Density: calculated and measured

Te6O11Cl2 (Cmcm)
- calculated, r2SCAN+rVV10: 5.52 g/cm³
- expt.: 5.52 g/cm³ (X-ray density)

FeB-type HfB
- calculated, r²SCAN: 12.17 g/cm³
- calculated, DFT-LDA: 12.7 g/cm³
- calculated, GGA-PBE: 12.07 g/cm³
- expt.: 12.19 g/cm³ (orthorhombic, theoretical density)

NbOCl3 (P42/mnm)
- calculated, r2SCAN+rVV10: 3.17 g/cm³
- calculated, r2SCAN+D3(BJ): 3.16 g/cm³
- expt.: 3.05 g/cm³

Cs2KRhF6 (Fm-3m)
- calculated, HSE: 4.541 g/cm³
- calculated, r²SCAN: 4.66 g/cm³
- calculated, r2SCAN+rVV10: 4.78 g/cm³
- expt.: 4.59 g/cm³ (elpasolite, powder)

Mn9Al2Si8O24(OH)8 (P-1)
- calculated, r2SCAN+U: 3.49 g/cm³
- calculated, r2SCAN+U+rVV10: 3.53 g/cm³
- expt.: 3.48 g/cm³ (akatoreite, measured specific gravity)

PuI3 (Cmcm)
- calculated, r2SCAN+rVV10: 6.93 g/cm³
- calculated, rVV10: 6.873 g/cm³
- expt.: 6.92 g/cm³ (orthorhombic, 293 K)

LiNbO3 (R3c)
- calculated, DFT-LDA: 4.839 g/cm³
- expt.: 4.7 g/cm³ (point group 3m, single crystal)

SrMnF6 (R-3m)
- calculated, HSE: 4.204 g/cm³
- calculated, r²SCAN: 4.31 g/cm³
- calculated, GGA-PBEsol: 4.327 g/cm³
- expt.: 4.43 g/cm³ (BaGeF6 type, powder, X-ray density)

Sr(NH2)2 (I41/amd)
- calculated, r²SCAN: 2.41 g/cm³
- calculated, HSE: 2.384 g/cm³
- expt.: 2.45 g/cm³ (anatase type, pycnometry)

L12 TaCo3 (Pm-3m)
- calculated, GGA-PBE: 12.36 g/cm³
- calculated, GGA-PBEsol: 12.87 g/cm³
- calculated, r²SCAN: 12.54 g/cm³
- expt.: 12.25 g/cm³ (α, Cu3Au type, X-ray density, metastable phase, X-ray diffraction)

C15 ScAl2 (Fd-3m)
- calculated, GGA-PBE: 3.009 g/cm³
- calculated, GGA-PBEsol: 3.08 g/cm³
- calculated, r²SCAN: 3.05 g/cm³
- expt.: 3.017 g/cm³ (X-ray density)

MgSO4·4H2O (P21/c)
- calculated, r2SCAN+rVV10: 2.1 g/cm³
- expt.: 2.0071 g/cm³ (leonhardtite, X-ray density)
- expt.: 2.01 g/cm³ (leonhardtite (starkeyite))
- expt.: 2.007 g/cm³ (starkeyite, calculated from X-ray cell)
- expt.: 2.009 g/cm³ (starkeyite, X-ray)

Lu3Al5O12 (Ia-3d)
- calculated, PBE0: 6.71 g/cm³
- calculated, HSE: 6.7 g/cm³
- calculated, r²SCAN: 6.72 g/cm³
- expt.: 6.73 g/cm³ (garnet, single crystal)
- expt.: 6.739 g/cm³ (theoretical density)
- expt.: 6.67 g/cm³ (garnet)
- expt.: 6.7 g/cm³ (garnet, synthetic, specific gravity)

Pu3Si2 (P4/mbm)
- calculated, GGA-PBEsol: 12.14 g/cm³
- expt.: 11.33 g/cm³ (tetragonal)

cubic perovskite LiBaH3
- calculated, r²SCAN: 3.83 g/cm³
- calculated, GGA-PBE: 3.82 g/cm³
- calculated, r2SCAN+rVV10: 3.88 g/cm³
- expt.: 3.756 g/cm³ (perovskite, X-ray powder diffraction)

α-ADN ((NH4)(N3O4))
- calculated, r2SCAN+rVV10: 1.94 g/cm³
- expt.: 1.82 g/cm³ (solid)
- expt.: 1.812 g/cm³ (solid, theoretical maximum density)
- expt.: 1.84 g/cm³ (solid)